Calculated properties

r2SCAN predicts that Mg2 P4 Pb1 Si1 in I-4 has a magnetic moment of 0.00 μB per atom.